First-principles data

When dissociative electron capture by gaseous AlH2(NH2) to form the AlH2⁻ anion and neutral NH2 is calculated with PBE0-D3(BJ)//ωB97X-D3(BJ) (remark: not checked against measurements), the thermodynamic threshold (T = 0 K) is 3.46 eV.
When P on O's site in α-quartz SiO2 (P3221) (charge -1) is calculated with DFT-r2SCAN (remark: such values missed their lab check; the frozen core may make Si's shifts 10 to 20% too large), the initial-state Si 2p BE shift vs. pristine bulk (one atom at 2.1 Å from the defect center, lower-valued of 2 distinct environments there) is -1.76 eV, the initial-state ΔE_B(Si 2p) w.r.t. perfect crystal (one atom at r = 2.1 Å from defect center, higher-valued of 2 site types at this r) is -1.67 eV, the initial-state Si 2p core-level shift ΔE_B with respect to the perfect crystal for the atom at 3.0 Å from the defect centre is -0.71 eV and the initial-state Si 2p core-level shift ΔE_B with respect to the perfect crystal for the atom at 3.4 Å from the defect centre is -0.82 eV.
When a supported W_6 cluster on a single layer of MoTe2 (most stable cluster geometry obtained, surface reaction not included) is calculated with DFT-PBEsol (remark: the same calculation in r2SCAN+rVV10 missed its lab check; an atom lies within the surface; includes the cost of raising sunken adatoms to the surface; rests on an intact structure that is metastable against reacting with the surface), the per-atom dissociation energy of the supported cluster into isolated adatoms is 0.38 eV and the adatom detachment energy (one atom, final state an isolated adatom) is 1.92 eV.
When Pca2_1 Hf0.5Zr0.5O2:(Y,Ce) with 6.25% Y and 3.12% Ce on the cation sublattice and 1.56% charge-compensating V_O on the O sublattice (zero stress, single Zr15Hf14Y2CeO63 SQS cell, homogeneous polarization switching with polar and spacer layers interchanged) is calculated with DFT (LDA) (remark: not checked against measurements), the ferroelectric switching energy barrier is 39.6 meV per formula unit, the energy difference between the reversed and initial states at fixed dopant positions is 22.6 meV per formula unit and the spontaneous polarization P_s (half the switched charge along c) is 48.4 μC/cm².
When the reaction MoF6 → MoF5* + F* at a full inhibitor layer of bis(dimethylamino)dimethylsilane (bound by SiMe2(NMe2)2 + H* → SiC4H12N* + C2H7N; 1.8 per nm²) on amorphous Al2O3 with 7.2 OH per nm² (1.11 nm² cell) is calculated with optB88-vdW//r²SCAN+rVV10 (remark: not checked against measurements; from a constrained structure, not a true saddle; one patch of a glass that a learned potential made; other bonds change too; the slab has a lower form; the top may be a constrained point on the way into the layer), the apparent barrier (transition state vs. separated reactants) is -0.42 eV and the ΔE_TS, inhibited minus uninhibited surface, each at its best site is 1.21 eV.
We ran r²SCAN+rVV10 on H2O adsorbed on a full inhibitor layer of 3-hexyne (bound by hexyne + H* → C6H11*; 3.0 per nm²) on hydroxylated monoclinic ZrO2(-111) with 4.5 bridging OH nm⁻² (1.33 nm² supercell) and found that its closest approach of the molecule's O to any surface Zr atom is 2.32 angstrom, its closest approach of the molecule's H to any surface O atom is 1.66 angstrom, its maximum relative elongation of the molecule's O–H bonds on adsorption is 4 % and its net QTAIM (Bader) charge of the adsorbed species is 0.00 e.
We ran ωB97M-V/SMD//B3LYP-D4 on the wet-etch step in which aqueous HF2⁻ breaks the Si-Ge bond of the SiGe cluster model Si(GeH3)2F-GeH3 (1 M etchant, 3 more waters treated explicitly, associative channel) (remark: this method missed its lab check; no saddle was found, so a constrained structure stands in for it) and found that its free energy of the Si–F bond-forming transition state TS1 relative to the isolated reactants at 25 °C is 40.3 kJ/mol, its relative free energy of TS2 at 25 °C (Si-Ge cleavage, separated reactants taken as zero) is 55.0 kJ/mol and its G(TS3) − G(separated reactants) at 25 °C for forming the Si–F bond with 2 H transfers is 50.2 kJ/mol.
We ran transition-state theory on optB88-vdW//r²SCAN+rVV10 on the reaction [CHO2]* + Ru(EtCp)2 → EtCp* + [CHO2]Ru(EtCp) (Ru(EtCp)2 = bis(ethylcyclopentadienyl)ruthenium) at a full inhibitor layer of HCOOH (bound by HCOOH + NH2* → CHO2* + NH3; 4.3 per nm²) on non-crystalline Si3N4 with 4.3 surface NH2 and 4.3 surface NH per square nanometer (1.16 nm² periodic slab, gas held at 10 Pa) (remark: not checked against measurements; a higher saddle may lie on the way; from a constrained structure, not a true saddle; its edge-sharing tetrahedra may be unusually reactive; one patch of a glass that a learned potential made; the slab has a lower form; with estimated vibrations) and found that its log10 of the site-normalized net reaction rate in s⁻¹ at 150 °C, with competing channels neglected is -36.1, its log10 of the site-normalized net reaction rate in s⁻¹ at 250 °C, with competing channels neglected is -29.1 and its log10 of the site-normalized net reaction rate in s⁻¹ at 350 °C, with competing channels neglected is -24.6.
When Lu2AlSi2 (Immm) (crystal structure from r²SCAN, cell edges a, b, c in order of increasing length) is calculated with DFT-PBEsol, the G/A (ballistic) across (001) is 0.336 ×10¹⁵ S/m², the G/A (ballistic) across (100) is 0.460 ×10¹⁵ S/m², the G/A (ballistic) across (010) is 0.656 ×10¹⁵ S/m², the G/A (ballistic) across (110) is 0.539 ×10¹⁵ S/m², the G/A (ballistic) across (101) is 0.447 ×10¹⁵ S/m² and the G/A (ballistic) across (011) is 0.587 ×10¹⁵ S/m².
When an O atom (bonded to 2 In and 2 Zn; 2.54 Å from the defect) at an O vacancy holding one H (charge +1; as H on metal; the missing O was bonded to 4 In; nearest metals In at 2.1 Å, In at 2.2 Å, In at 2.2 Å, In at 2.4 Å and Zn at 3.5 Å) in amorphous oxide of In and Zn in the atomic ratio 1:1 is calculated with HSE06 on r²SCAN geometries (remark: such values missed their lab check; a learned potential made the glass), the oxygen-17 quadrupolar coupling C_Q is -1.88 MHz.
When the initial uptake of tricarbonyl(trimethylenemethane)ruthenium after the inhibitor (dimethylamino)trimethylsilane (100 Pa; a full layer wherever it stays) on amorphous WO3 with 4.1 OH per nm² (a model of tungsten's native oxide) versus amorphous SiO2 with 4.1 OH per nm² (precursor at 10 Pa) is calculated with transition-state theory on optB88-vdW//r²SCAN+rVV10 (no better than guessing on published processes) (remark: r2SCAN+rVV10 missed its lab check on sticking probabilities; first steps on ideal surfaces, not a film's selectivity; one patch of a glass that a learned potential made; the limits are for a further step that takes 1 s or no time; the reference surface relaxed to a lower form; the slab has a lower form; this approach missed its lab check on selectivity; uptake on SiO2 is rough; uptake on oxidised W is rough), the lower limit of log10(uptake rate on oxidized W / uptake rate on SiO2) at 150 °C is -12.8, the lower limit of log10(uptake rate on oxidized W / uptake rate on SiO2) at 250 °C is -12.7, the upper limit of log10 of the uptake rate on oxidised W over that on SiO2 at 150 °C is 3.8 and the upper limit of log10 of the uptake rate on oxidised W over that on SiO2 at 250 °C is 4.3.
We ran DFT-r2SCAN on Si_i migration in wurtzite AlN (path: the lowest for long-range travel within one plane, charge 0) (remark: a rival form or path lies close; a doubtful electronic state; not checked against measurements) and found that its migration energy E_m at ΔV/V_0 = -1.5% (hydrostatic) is 0.629 eV, its migration energy E_m at ΔV/V_0 = +1.5% (hydrostatic) is 0.696 eV, its hopping barrier for (001) biaxial strain of -2% is 0.476 eV, its hopping barrier for (001) biaxial strain of +2% is 0.859 eV, its minimum hopping barrier among orientations at ε = -1% under uniaxial stress σ ∥ [100] is 0.596 eV and its minimum hopping barrier among orientations at ε = +1% under uniaxial stress σ ∥ [100] is 0.650 eV.